[r2SCAN] HfTi2Ni9 (space group P4/mmm): λ_dip (reflectance) = 510 nm, reflectivity at the dip wavelength = 62 %
[r2SCAN] Ir4PtAl5 (space group P4/mmm): λ_dip (reflectance) = 400 nm, reflectivity at the dip wavelength = 34 %
[r2SCAN] Ba4ScNb3O12 (space group Im-3m): λ_dip (reflectance) = 690 nm, reflectivity at the dip wavelength = 2 %
[r2SCAN] RhPtSb (space group F-43m): λ_dip (reflectance) = 460 nm, reflectivity at the dip wavelength = 37 %
[r2SCAN] Y5In (space group P4/mmm): λ_dip (reflectance) = 520 nm, reflectivity at the dip wavelength = 45 %
[r2SCAN] MgNiGe (space group I4/mmm): λ_dip (reflectance) = 400 nm, reflectivity at the dip wavelength = 35 %
[r2SCAN] Sr2PdCu3Ge4 (space group P-4m2): λ_dip (reflectance) = 430 nm, reflectivity at the dip wavelength = 25 %
[r2SCAN] Fe6NiIr (space group P4/mmm): λ_dip (reflectance) = 440 nm, reflectivity at the dip wavelength = 50 %
[r2SCAN] Ir2PdZn9 (space group P4/mmm): λ_dip (reflectance) = 420 nm, reflectivity at the dip wavelength = 38 %
[r2SCAN] Y3Ni2PdAl3 (space group P-62m): λ_dip (reflectance) = 720 nm, reflectivity at the dip wavelength = 47 %
[r2SCAN] Sc3Zn2Al4 (space group C2/m): λ_dip (reflectance) = 440 nm, reflectivity at the dip wavelength = 42 %
[r2SCAN] Sr2Ir2O7 (space group Fd-3m): λ_dip (reflectance) = 610 nm, reflectivity at the dip wavelength = 4 %
[r2SCAN] HfAu2Zn (space group Fm-3m): λ_dip (reflectance) = 610 nm, reflectivity at the dip wavelength = 43 %
[r2SCAN] Heusler AgAuZn2: λ_dip (reflectance) = 530 nm, reflectivity at the dip wavelength = 48 %
[r2SCAN] La2TiRh4Ge3 (space group P-4m2): λ_dip (reflectance) = 650 nm, reflectivity at the dip wavelength = 47 %
[r2SCAN] Sr2NiCuAl4 (space group Amm2): λ_dip (reflectance) = 620 nm, reflectivity at the dip wavelength = 43 %
[r2SCAN+rVV10] Cu2GeSiTe4 (space group Fmm2): λ_dip (reflectance) = 630 nm, reflectivity at the dip wavelength = 36 %
[r2SCAN+rVV10] B1 NdSe: λ_dip (reflectance) = 430 nm, reflectivity at the dip wavelength = 6 %
[r2SCAN] SrPdGe2Si (space group I4mm): λ_dip (reflectance) = 500 nm, reflectivity at the dip wavelength = 43 %
[r2SCAN] ScMg2Zn9 (space group R-3m): λ_dip (reflectance) = 690 nm, reflectivity at the dip wavelength = 61 %
[r2SCAN] NbFeCoIn (space group F-43m): λ_dip (reflectance) = 560 nm, reflectivity at the dip wavelength = 50 %
[r2SCAN] Nb4Pd4Pt3 (space group C2/m): λ_dip (reflectance) = 440 nm, reflectivity at the dip wavelength = 53 %
[r2SCAN] Ti3AgC (space group Pm-3m): λ_dip (reflectance) = 470 nm, reflectivity at the dip wavelength = 48 %
[r2SCAN] SrCu4In2 (space group I4/mcm): λ_dip (reflectance) = 630 nm, reflectivity at the dip wavelength = 49 %